Computed values

PBE+D3(BJ) gives a neutral vacancy on the S sublattice (VS) (site 1 of 3) in NbSnS<sub>3</sub>Se [No. 156] (relative to the pure elements, supercell of 24 atoms) an energy of formation of 1.79 eV.